DFT results

With PBEsol on HSE06 geometries, we obtain for the hydrogen interstitial in ZB GaAs (charge 0, spin 1/2, about C3v symmetry, nucleus: As with 4 Ga at 2.43 to 2.45 Å, 4.58 Å from the atom with the most spin, mean of 3 alike) (remark: this charge is never the stable one) a quadrupole coupling constant e²qQ/h of ⁷⁵As of -10.6 MHz and a Voronoi atomic spin population ρ of 0.027 electrons.